When boron nitride (BN) (P-6m2, No. 187) (-3% [11-20] uniaxial strain) is calculated with DFT (LDA), the energy relative to the unstrained cell is 22.14 meV/atom and the uniaxial stress, positive in tension is -27.64 GPa.
When SrTaTe3 (strontium tantalum telluride) (P63/mmc, No. 194) is calculated with PET-OMat-S (machine-learned potential), the lowest optical phonon at the zone centre (negative if imaginary) is -48.33 cm⁻¹.
We ran Stillinger-Weber (force field) on CdHg2Zn2Te5 (cadmium mercury zinc telluride) (Imm2, No. 44) (+1.5% [100] uniaxial strain) and found that its energy relative to the unstrained cell is 1.187 meV/atom and its uniaxial stress, positive in tension is 0.817 GPa.
When BiGaN2 (P3m1) is calculated with SevenNet-0 (machine-learned potential), the formation energy is 0.2 eV per atom.
When Cd3SSeTe (P3m1, No. 156) is calculated with PET-OMat-S+D3(BJ) (machine-learned potential), the lowest optical phonon at the zone centre (negative if imaginary) is 19.41 cm⁻¹.
We ran DFT (LDA) on magnesium silver antimonide (MgAgSb) (F-43m, No. 216) ((001) plane strained biaxially by -1.2%) and found that its density of states within about 0.2 eV of the Fermi level is 0.164 states/eV per atom and its mean Fermi velocity is 7.178 10⁵ m/s.
When SnPbSi2Ge4 (I-4, No. 82) ((001) plane strained biaxially by -2%) is calculated with DFT-PBE, the energy relative to the unstrained cell is 6.652 meV/atom and the mean in-plane stress, positive in tension is -2.082 GPa.
We ran WC on Hg6ZnSeTe6 (R3m, No. 160) ((0001) plane strained biaxially by +2%) and found that its calculated band gap is 0.0 eV.